Computed values

Si DB backed by three N atoms near the GaN(1-100)/Si₃N₄ interface, d_int = 4.5 Å (in a-Si₃N₄, from interface #1) / DFT-r2SCAN (remark: one site in one model; one charge is only metastable; the same calculation in HSE06 missed its lab check) / transition level above valence band of GaN (+1/0): 2.47 eV / transition level above valence band of GaN (+1/-1): 2.59 eV / transition level above valence band of GaN (0/-1): 2.70 eV
nitrogen vacancy with an added sulfur atom near the interface of SiO₂ deposited on the polar faces of GaN, SiO₂/GaN interface 1, gallium-polar (0001) orientation of the GaN, 1.3 Å into the GaN / DFT-HSE06 (remark: one site in one model; the defect moves or rebonds away from this site; this method missed its lab check) / transition level above valence band of GaN (+1/0): 3.14 eV
Ga_Al centre near the interface of Al₂O₃-capped GaN(0001), 1.1 Å inside the a-Al₂O₃ layer, measured from interface 2 with the N-face (000-1) of GaN, site bonded to 1 N atoms and 4 O atoms / DFT-HSE06 (remark: one site in one model; one charge is only metastable; this method missed its lab check) / transition level above valence band of GaN (+1/0): -0.03 eV / transition level below conduction band of GaN (+1/0): 3.24 eV / transition level above valence band of amorphous Al2O3 (+1/0): 1.30 eV / transition level below conduction band of amorphous Al2O3 (+1/0): 4.14 eV
N vacancy plus H close to the interface between Al₂SiO₅ and the (0001) face of GaN, Al₂SiO₅/GaN interface 1, gallium-polar (0001) orientation of the GaN, 1.5 Å into the GaN / TASK (remark: one site in one model; a metastable level in HSE06; the passivant doesn't stay bonded at the defect; the same calculation in HSE06 missed its lab check) / transition level above valence band of GaN (+1/0): 1.47 eV